Computed values

- monoclinic Rb2Bi2(SeO3)3F2 (No. 8), migration of the fluorine interstitial, ion charge: -1, path: the easiest: HSE06 on a learned potential's paths migration barrier 0.35 eV
- Mg2GeO4 (Imma), F on O's site, site 8h at 0 0.01 0.22: r²SCAN with HSE06 band edges unpaired electrons (charge +1) 0.00, unpaired electrons (charge 0) 1, unpaired electrons (charge -1) 0.00
- Ru2CrSn (Fm-3m), (110) surface, ending in Ru2CrSn over Ru2CrSn: DFT (r2SCAN) tensile surface stress averaged over directions 2.8 N/m
- tetradymite (Bi2Te2S), sulfur-site fluorine: hybrid DFT (HSE06) (remark: further charges may be stable) transition level above valence band (+1/0) 0.78 eV, transition level below conduction band (+1/0) 0.00 eV
- rhombohedral Sc2HfN2 (No. 166), (01-12) surface plane, outermost layer Sc, subsurface N: DFT (r2SCAN) surface energy 1.79 J/m²
- monoclinic Ba2Ca(HPO4)2(H2PO4)2 (No. 14), (011) surface plane, outermost layer H (out of BaHO2), subsurface BaO2 (out of BaHO2) and HO, from the bulk band edges: DFT (r2SCAN) ionization energy 6.68 eV
- cubic Mn5GaSe8 (No. 216), (110) surface plane, outermost layer MnSe2, subsurface MnSe2 and, on the other side, outermost layer Mn3GaSe4, subsurface MnSe2: DFT (r2SCAN) mean surface energy 0.51 J/m², mean tensile surface stress averaged over directions 0.5 N/m
- LuVxP1−xO4 (x = 0.75) (No. 141), randomly substituted solid solution: DFT (r2SCAN) volume 12.4 Å³ per atom
- monoclinic Cu3GaAl2Se6 (No. 5), gallium-site vacancy, at the allowed chemical potentials that minimize its formation energy: r²SCAN with HSE06 band edges (remark: further charges may be stable) formation energy with Fermi level at valence band top (charge -2) 3.52 eV, formation energy with Fermi level at valence band top (charge -3) 4.38 eV
- Cu2Nb8O21 (C2/m), Cu migration by the vacancy mechanism, charge: 1, path: the easiest: r²SCAN on a learned potential's paths migration barrier 1.13 eV
- triclinic Ba3Ge2B6O16 (No. 2), B_Ge + Ge_B antisite pair, charge: 0: DFT (r2SCAN) energy to exchange two nearby atoms 0.94 eV
- ThSi2-type YSi2 (No. 141), dilute W impurity: DFT (r2SCAN) (remark: it replaces Si) heat of solution at saturation 2.16 eV, change of volume 5.1 Å³ per solute atom, strongest binding with a neighbouring vacancy 0.26 eV
- alpha-NbO2, oxygen-site vacancy, crystallographic site 16f, atomic coordinates (0.12, 0.01, 0.26): r²SCAN with HSE06 band edges (remark: further charges may be stable; The perfect crystal gains by a distortion that a defect or a carrier set off in another calculation, so it is probably unstable at 0 K, and these numbers are for the undistorted form) emission width at 300 K (hole capture at charge 0) 0.29 eV
- orthorhombic BaTeS3 (No. 62), sulfur-site chlorine, multiplicity 4, Wyckoff letter c, fractional position 0.13, 0.25, 0.56: r²SCAN+rVV10 with HSE06 band edges transition level above valence band (+1/0) 1.39 eV, transition level below conduction band (+1/0) 1.29 eV, transition level above valence band (0/-1) 1.68 eV, transition level below conduction band (0/-1) 1.00 eV
- triclinic C2H20CuLi2N6O22P6 (No. 2), (001) surface plane, outermost layer H (out of LiH), subsurface HN (out of HNO), H (out of CH), N, C (out of CH), O (out of HNO), H, Li (out of LiH) and HN: r²SCAN+rVV10 moment within spheres of topmost atoms (Cu) 0.76 μB
- wurtzite ZnO, vacancy–sodium complex (V_O–Na_Zn): DFT (r2SCAN) metastable transition level above valence band (+1/0) 1.40 eV, metastable transition level above valence band (0/-1) 0.98 eV